{"formula": "LiCl2", "sg": "P-1", "case": "(100) surface, 7.0 Å film", "xc": "HISS", "ionisation energy [eV]": 8.8}
{"formula": "Bi3SbSe6 (010)", "sg": "P21/m", "case": "d_slab = 8.2 Å", "xc": "DFT-r2SCAN", "electron affinity χ [eV]": 3.9}
{"formula": "magnesium zinc telluride (MgZn4Te5)", "sg": "I-4m2", "case": "Ga_Zn center (site 1 of 2), 1/12 substitution", "xc": "SOGGA", "remark": "doubtful: it includes the strain energy of another functional's geometry", "substitution energy E_sub [eV]": 1.1}
{"formula": "Sc-Pd-Ni compound ScPdNi4", "sg": "F-43m", "case": "Zr_Sc center, 1/4 substitution", "xc": "DFT-PBEsol", "substitution energy E_sub [eV]": -0.4}
{"formula": "yttrium rhodium aluminum germanide (YRhAl4Ge2)", "sg": "R-3m", "case": "(11-20)-oriented surface, d_slab = 10.2 Å", "xc": "HSEsol", "remark": "doubtful: it includes the strain energy of another functional's geometry", "surface energy σ [J/m2]": 1.5}
{"formula": "rubidium manganese iodide (RbMnI3)", "sg": "P-1", "case": "neutral Va_I center (2-fold site), cell size N_atoms = 30", "xc": "DD-RSH-CAM", "remark": "doubtful", "calculated largest energy gap near the Fermi level [eV]": 3.103}
{"formula": "magnesium rhodium selenide (MgRh4Se8)", "sg": "F-43m", "xc": "r2SCAN+SOC", "average DOS within approximately ±0.4 eV of the Fermi level [states/eV per atom]": 0.605}
{"formula": "tin disulfide", "sg": "I41/amd", "case": "Ta_Sn center, 1/8 substitution", "xc": "DFT-PBEsol", "calculated largest energy gap near the Fermi level [eV]": 0.453, "calculated gap between the highest occupied and lowest unoccupied levels [eV]": 0.000, "lab value": "undoped SnS2 (hexagonal, P-3m1): band gap 2.3 eV"}
{"formula": "Hf2CrN3", "sg": "Immm", "case": "(001) surface, 9.2 Å film", "xc": "DFT-HSE06", "magnetic moment per atom [μ_B/atom]": 0.6}
{"formula": "Co-Ag-Al compound CoAg2Al2", "sg": "I4mm", "case": "In_Al center (12-fold site), 1/10 substitution", "xc": "DFT-HSE06", "remark": "doubtful", "substitution energy E_sub [eV]": 0.2}
{"formula": "Y6PAs5", "sg": "C2/m", "case": "neutral As vacancy (site 3 of 3), 36-atom cell, from the pure elements", "xc": "PET-OMat-S (machine-learned potential)", "formation energy [eV]": 3.0}
{"formula": "SnGeSi4", "sg": "P3m1", "case": "neutral Si_Sn center (next to 3 Ge and 1 Si), supercell size: 36 atoms, reference: pure elements", "xc": "DFT (LDA)", "remark": "doubtful: it includes the strain energy of another functional's geometry", "formation energy [eV]": -0.4}
{"formula": "Zr-Cu-Al compound ZrCu4Al8", "sg": "Immm", "case": "neutral Va_Al center (12-fold site), cell size N_atoms = 26", "xc": "DFT-HSE06", "average DOS within approximately ±0.4 eV of the Fermi level [states/eV per atom]": 0.228}
{"formula": "vanadium chromium iron silicide (VCrFeSi)", "sg": "F-43m", "case": "neutral Si_Cr center, cell size N_atoms = 32", "xc": "DFT-r2SCAN", "remark": "doubtful", "average DOS within approximately ±0.4 eV of the Fermi level [states/eV per atom]": 0.517, "spin polarization around the Fermi energy [%]": -74.99, "total spin moment per cell [μ_B]": 4, "largest atomic spin magnetic moment [μ_B]": 0.884}
{"formula": "tin sesquioxide", "sg": "R-3", "case": "2D sheet, 2L", "xc": "DFT-r2SCAN", "calculated band gap [eV]": 3.1}
{"formula": "NbReS4", "sg": "P-1", "case": "Ta substituting for Nb, 1 in 6", "xc": "rVV10", "remark": "doubtful: the cells may differ in a second way, such as a distortion that only some of them made, so their differences needn't come from the stated change", "substitution energy E_sub [eV]": -0.1}
{"formula": "Zr2Ti2Se5Te3", "sg": "P1", "case": "neutral Va_Ti center, supercell size: 36 atoms, reference: pure elements", "xc": "DFT (LDA)", "remark": "doubtful: it includes the strain energy of another functional's geometry", "formation energy [eV]": 4.7}
{"formula": "La-Y-Ni compound La3YNi8", "sg": "Cm", "xc": "HSEsol", "average DOS within approximately ±0.4 eV of the Fermi level [states/eV per atom]": 0.393}
{"formula": "barium gold selenide (Ba2AuSe)", "sg": "Pmmn", "xc": "DFT-PBEsol", "θD from elastic constants [K]": 155.8}
{"formula": "SrRu2SiP", "sg": "I4mm", "xc": "DFT-HSE06", "calculated band gap [eV]": 0.0}
{"formula": "yttrium tantalum carbide (Y2Ta2C3)", "sg": "C2/m", "xc": "SevenNet-0 (machine-learned potential)", "average volume per atom [Å^3/atom]": 16}
{"formula": "Fe3Co2Ni3", "sg": "P4mm", "xc": "DFT-r2SCAN", "magnetic moment per atom [μ_B/atom]": 1.8}
{"formula": "Ba-Sr-Zn compound Ba2SrZn", "case": "slab model of the (110) surface, thickness ≈ 8 Å", "xc": "vdW-DF2", "average DOS within approximately ±0.2 eV of the Fermi level [states/eV per atom]": 1.338}
{"formula": "Y-Nb-Ru compound Y3NbRu4", "sg": "P4/mmm", "xc": "DFT-PBEsol", "average volume per atom [Å^3/atom]": 18}